Simulation summary

Crystal & Symmetry & Case & Method & Remark & Result \\
\hline
GaF3(01-12) with one added GaF3 unit & - & reaction Ga* + PMe3(g) → Ga(PMe3)* at the added Ga atom (originally bonded to 6 F), 2.01 nm² cell & HSE06-D3(BJ)//r2SCAN+rVV10 & not checked against measurements; a state may be metastable & energy of reaction for ligand uptake -2.14 eV \\
Ta2C & P-3m1 & O migration by the interstitial mechanism, in the fastest direction, within the (001) plane, under 1 bar of O2, as if the solution stayed dilute and no compound formed & r2SCAN + harmonic transition-state theory & not checked against measurements; one saddle of the network is mostly a move of host atoms, with an assumed prefactor; beyond the dilute limit, so only a formal value & log10 P (permeability in atoms/m/s, T = 100 °C) 23.3; log10 P (permeability in atoms/m/s, T = 400 °C) 20.7; log10 P (permeability in atoms/m/s, T = 800 °C) 19.6 \\
ordered Hf$_{0.5}$Zr$_{0.5}$O$_{2}$ & Pc & defect pair of W substituting for Hf and Sr substituting for Hf, polar orthorhombic phase, Hf and Zr in alternate (001) planes, charge -2, spin 1, about C1 symmetry, nucleus: Hf with 7 O at 2.04 to 2.24 Å, 3.47 Å from the atom with the most spin & DFT-HSE06 & - & local spin population from Voronoi analysis 0.004 electrons; d-orbital spin population in the atom's PAW sphere 0.003 electrons \\
reaction HI* → H* + I* on Ni-terminated δ-Ni2Si(100) (axes b < a < c) precovered with 6.7 I per nm² & - & cell cross-section 1.05 nm^2 & harmonic transition-state theory on rev-vdW-DF2 & this method missed its lab check on clean surfaces' barriers; the barrier may be too high, as the path starts above the reactants' lowest state; the saddle is mainly another motion than the bond's breaking & log10 of the forward rate coefficient in s⁻¹ at 200 °C 10.1; log10 of the forward rate coefficient in s⁻¹ at 300 °C 10.6; log10 of the forward rate coefficient in s⁻¹ at 400 °C 10.9; log10 k$_{b}$ (s⁻¹ per site, unit coverages) at 300 °C 5.0 \\
reaction Al(CH$_{3}$)$_{3}$* + ZrI$_{4}$* → Al(CH$_{3}$)$_{3}$I* + ZrI$_{3}$* on Al-terminated D023-ZrAl$_{3}$(110) & - & - & r2SCAN+rVV10//rev-vdW-DF2 & this method puts whole depositions too far uphill; an adsorbate has partly split & reaction energy at infinite separation of the adsorbed species 0.97 eV \\
SiGe (F-43m) with V on 1.56% of the Ge sites (3.7×10²⁰ cm⁻³) & - & ordered alloy, periodic array of neutral dopants, at the undoped r2SCAN lattice, no spin-orbit coupling & TASK on r2SCAN geometries & not checked against measurements & first moment of the majority-spin V d-derived conduction-band level, measured from the VBM 1.36 eV; bottom of the majority-spin V d level in the conduction band, above the valence band edge 1.07 eV; majority-spin V d CB resonance, upper edge above E$_{v}$ 1.60 eV; occupancy of the V d level in the conduction band, majority spin 0.0 %; V weight of the majority-spin V d level in the conduction band 47 % \\
the gas-phase protolysis SiH2I2 + (CH3)2NNH2 → SiH2INHN(CH3)2 + HI & - & - & ωB97X-D3(BJ) & - & distance between the newly bonded Si and N atoms in the first product 1.70 Å; MBO of the newly formed Si–N bond in product 1 1.21; Hirshfeld stockholder charge on the first product's silicon atom 0.33 e; length of the newly formed H–I bond in the second product 1.61 Å; MBO of the newly formed H–I bond in product 2 0.99 \\
wurtzite AlN & - & defect pair of Ti substituting for Al and Si substituting for Al, ground-state configuration in each charge state & DFT-HSE06 & not checked against measurements & formation energy change ΔE$_{form}$ at the VBM for defect charge -1 and a -1.5% hydrostatic change in cell volume 105 meV; formation energy change ΔE$_{form}$ at the VBM for defect charge -1 and a +1.5% hydrostatic change in cell volume -107 meV; ΔE$_{form}$ (-2% biaxial strain, (001) plane, q = -1, E$_{F}$ at VBM) 485 meV; change in defect formation energy at -1% strain under uniaxial stress along [100] for charge state -1, most favorable orientation, Fermi level at the VBM 76 meV; change in defect formation energy at +1% strain under uniaxial stress along [100] for charge state -1, most favorable orientation, Fermi level at the VBM -111 meV \\
gaseous (CF3)2CO & - & name: hexafluoroacetone & binary-encounter-Bethe (BEB) theory on G0W0 levels//ωB97X-D3(BJ) & not checked against measurements & total ionization cross section at an incident electron energy of 200 eV 11.4 Å²; total ionization cross section at an incident electron energy of 500 eV 7.65 Å²; total ionization cross section at an incident electron energy of 1000 eV 4.90 Å² \\
Si-terminated IrSi(011) slab with Nb substituted at one Si site 2.7 Å below the surface & - & b < a < c setting & rev-vdW-DF2 & this method missed its lab check on pure metals; a whole plane shifted sideways, so it may depend on the slab's size; reference state: a whole plane shifted sideways, so it may depend on the slab's size & ΔE$_{seg}$ (this site minus the equivalent site at 4.5 Å depth) -0.34 eV \\
Hf(NMe2)4 adsorbed on bare diamond(100), with symmetric dimers (2×1) & - & molecular adsorption, coverage 0.99 nm⁻² & rev-vdW-DF2//r2SCAN+rVV10 & the same calculation in r2SCAN+rVV10 missed its lab check; partly dissociated, with a bond stretched by over 18%; at best metastable, as a reacted form is lower in r2SCAN+rVV10 & adsorption energy (negative if bound) -2.93 eV \\
Se-doped InSb (F-43m, 4.5×10²⁰ cm⁻³, 3.12% of Sb sites substituted) & - & ordered doping with neutral centers, lattice parameters constrained to undoped r2SCAN+rVV10 values, excluding spin-orbit coupling & HSE06 on r2SCAN geometries & not checked against measurements; the Fermi level is uncertain; the sampled k-points may miss some valleys & ε$_{F}$ − ε$_{c}$ 1.076 eV \\
TiN & Fm-3m & brittle cleavage along a (100) sheet of Fe solutes occupying Ti lattice sites, 2.79 Fe/nm² (1 per 4 in-plane primitive cells), charge-neutral cell, cleaved between planes 2.12 Å apart, Ti and N in the outermost layer of both faces & DFT-r2SCAN & - & cohesive stress at a rigid separation of 2.2 Å 2.43 GPa \\
P42/nmc ZrO$_{2}$ with 3.12% of the anion sites occupied by N and 3.12% by Cl & - & Zr$_{32}$O$_{60}$N$_{2}$Cl$_{2}$ cell at its equilibrium lattice parameters & r2SCAN+rVV10 & the tetragonal cell is distorted, and is tetragonal only on average & volume per cation 34.76 Å^3 \\
amorphous multicomponent oxide with In, Ga and Zn cations in a mole ratio of 1:1:4 & - & O atom (of a hydroxyl; neighbours Zn at 2.07 Å (which has 5 O), In at 2.25 Å (4 O), In at 2.27 Å (6 O); H at 0.984 Å; 0.98 Å from the defect) at an O vacancy holding two H (charge +2; as one H on metal and a hydroxyl; the missing O was bonded to 2 In and 2 Zn; nearest metals In at 1.9 Å, Zn at 2.1 Å, Zn at 2.2 Å, Ga at 3.1 Å and In at 3.2 Å) & DFT-r2SCAN & such values missed their lab check; a learned potential made the glass & C_Q(¹⁷O) -4.52 MHz; asymmetry η$_{Q}$ of the quadrupole coupling tensor 0.60 \\
cubic InP & F-43m & defect pair of a P-site vacancy and C substituting for P, charge 0, atom: C with 4 In at 2.18 to 2.26 Å, part of the defect & DFT-r2SCAN & - & C Bader charge q (ground state) -1.14 e \\
gas-phase ligand metathesis Co(acac)2 + BCl$_{3}$ → Co(acac)Cl + BCl$_{2}$OC(CH$_{3}$)(CHC(CH$_{3}$)(O)) & - & acac: acetylacetonate & r2SCAN-D4//ωB97X-D3(BJ) & not checked against measurements & quartet-path TS enthalpy at 298 K, elementary step 2 of 2, from separated reactants -26.1 kJ mol⁻¹ \\
non-crystalline Ga-Zn oxide of metal composition Ga:Zn = 1:2 & - & Zn atom (bonded to 4 O; 3.79 Å from the defect) at an O vacancy holding two H (charge +2; as one H on metal and a hydroxyl; the missing O was bonded to 2 Ga and 1 Zn; nearest metals Ga at 1.9 Å, Ga at 1.9 Å, Ga at 2.9 Å, Zn at 3.0 Å and Zn at 3.3 Å) & DFT-r2SCAN & not checked against measurements; a learned potential made the glass; without the cell's charged background, about 0.2 eV higher per unit of positive charge; with the core hole its sign may differ & Zn 1s XPS binding energy shift (initial-state approximation) referenced to the mean of all Zn sites in the defect-free film -0.10 eV; initial-state Zn 1s core-level binding energy shift relative to the same atom in the defect-free structure 0.09 eV \\
2H-MoS2 & P63/mmc & Ti on Mo's site, net spin 1 μB at charge -1 and 0 μB at charge -2 & HISS & an unsure charge correction; such values missed their lab check & E(q = -1, R$_{eq}$ of q = -2) − E(q = -1, R$_{eq}$ of q = -1) 0.03 eV; HR factor, q = -1, starting at the q = -2 geometry 1.2; effective vibrational energy ħΩ of the charge -1 state along the -1/-2 configuration coordinate 26 meV; E(q = -2, R$_{eq}$ of q = -1) − E(q = -2, R$_{eq}$ of q = -2) 0.05 eV; HR factor, q = -2, starting at the q = -1 geometry 1.6; effective vibrational energy ħΩ of the charge -2 state along the -1/-2 configuration coordinate 28 meV \\
ScF$_{3}$(100) slab at its fivefold-coordinated site & - & ligand transfer F* + Si(CH3)3(NMe2) → NMe2* + SiF(CH3)3, which hands NMe2 to a top Sc atom (originally bonded to 5 F), 1.62 nm^2 surface supercell & r2SCAN+rVV10 & not checked against measurements; the product has a lower form & reaction energy ΔE = E(separated products) − E(separated reactants) 0.75 eV; desorption energy of the volatile product 1.27 eV \\
TaN & P-62m & Sc substituting for Ta, lowest-energy inequivalent site, rich limits bounded by the elemental phases or spontaneous vacancy formation, competing compounds not considered & DFT-r2SCAN & not checked against measurements; may not be converged with the cell's size & solution energy of Sc under Ta-rich conditions, relative to bulk Sc -2.00 eV; solution energy of Sc under N-rich conditions, relative to bulk Sc -4.70 eV \\
aqueous conversion of [Cu(C3H5O3)(H2O)2] (distorted T-shaped, singlet, ligand bound by 1 carboxyl O, protonated at alcohol O) to [Cu(C3H5O3)(H2O)] (T-shaped, singlet, ligand bound by 1 alcohol OH and 1 carboxyl O, protonated at coordinated alcohol O) & - & balanced by liquid water; ligand, in any protonation state: L-lactate & ωB97M-V/SMD//B3LYP-D4 with no outer waters & not checked against measurements & standard Gibbs free energy change at 25 °C -1.3 kJ mol⁻¹ \\
OH-terminated α-cristobalite SiO$_{2}$(101) with 4.9 single Si-OH groups per nm² & - & band of the antisymmetric Si-O stretch of O bonded to C and Si (mixed with the skeletal bend at Si bonded to C and three O; 2 modes per cell) at the reacting site after the step O-H* + Si(nPr)(OMe)3 → O-Si(nPr)(OMe)2* + MeOH, supercell cross-section 1.6 nm² & DFT-PBEsol & not checked against measurements; the product may have lower forms; rough, from few k-points & total in-plane IR intensity per cell (both components added) 240 km/mol \\
clean CaO(100) & - & reaction Ca(tfac)* + Htfac(g) → Ca(tfac)2* + H* (on O) (tfac = trifluoroacetylacetonate) at a top Ca atom (originally bonded to 5 O), 1.37 nm^2 surface supercell & ωB97M-V//r2SCAN+rVV10 & not checked against measurements & energy of reaction for ligand uptake -2.61 eV \\
BN & F-43m & B interstitial, charge -1, Cs but nearly C2v symmetry, local vibrational mode: the highest of 3, mainly a stretch of N-B & PBEsol at r2SCAN's lattice & - & harmonic frequency ω 1662 cm⁻¹ \\
Si$_{2}$H$_{6}$ adsorption complex on clean Pd(111) & - & coverage 0.95 per nm², reacted: split into 2 × SiH (on Pd) and 4 × H (on Pd), 4 Si-H and 1 Si-Si bonds opened & RPBE & - & closest bonding distance of adsorbate Si to surface Pd 2.26 Å \\
single Hf adatom on bare W-terminated WC(0001) & - & - & rev-vdW-DF2 & the same calculation in r2SCAN+rVV10 missed its lab check on barriers & adatom migration barrier for hopping in the most favourable direction 0.157 eV \\
SiC & F-43m & H_i at the Si-terminated core of the 90° Shockley partial, Burgers vector 1/6⟨112⟩, line along ⟨110⟩, glide plane (111), core structure: glide set, with the double-period reconstruction, one defect per 12.3 Å of line & DFT-r2SCAN & - & nearest-neighbor distance of H in bulk, q = +1 1.11 Å; Löwdin atomic charge on H in the bulk (q = +1) 0.27 e \\
Zn on Al's site near the interface of amorphous Al2O3 on amorphous In3GaZn2O8 & - & 1.2 Å into the amorphous Al2O3 from interface 2, at a site bonded to 4 O & DFT-HSE06 & one site in one model; involves a charge at which the stack's own anions bond to each other; this method missed its lab check & effective correlation energy U for defect charge q = 0 -0.21 eV \\
NiSi(010) (clean surface, Pnma indexing, b = shortest axis) & - & Si atom (in C3H9Si; bonded to 3 C, and to Si of the surface) of reacted SiMe3(NHSiMe3) (split into C3H9Si (on Si) and C3H10NSi (on Si)), adsorbed at a surface density of 0.44 × 10¹⁴ per cm² & r2SCAN on r2SCAN+rVV10 geometries & the thin slab distorts; the surface is metastable, as it has a lower form; other products may be lower & ground-state QTAIM charge of Si 2.27 e; atoms-in-molecules (AIM) charge on Si with the core vacancy present and its charge counted 1.03 e; adsorbate Bader electron gain in the core-hole state (overstates charge transfer) 1.12 \\
trisilylamine adsorbed on hydroxylated wurtzite ZnO(0001), with 5.6 bridging OH per nm² & - & coverage 0.92 per nm², reacted: split into Si3NH8 (on O and Zn) and H (on Zn), 2 Si-H bonds opened and 1 Si-H bond formed & HSE06-D3//r2SCAN+rVV10 & not checked against measurements; the slab has an unscreened polarization field; other products may be lower & ΔE$_{ads}$, reactive, from the gas phase (exothermic < 0) -2.87 eV \\
bare W(110) & - & C atom (in C2H6Ga; bonded to 3 H and Ga, and to W of the surface) of the adsorbed product of the step GaMe3 → GaMe2* + Me*, coverage 0.88 per nm² & r2SCAN ΔSCF on r2SCAN+rVV10 geometries & its lab check passed, but had no case like this; the product may have lower forms & binding energy of the C 1s photoemission line (zero at the Fermi level, calibrated using one measured line) 283.38 eV \\